Simulation summary

PBEsol at r2SCAN's lattice run on c-Si, fluorine–oxygen complex (Fᵢ–Oᵢ), Cs-symmetric defect, net charge -1 finished: mean distance from O to 2 Si neighbours (for the defect's O, 64-site cell, one k-point) = 1.661 Å, bond length F-Si (at the defect, 64-site cell, one k-point) = 1.875 Å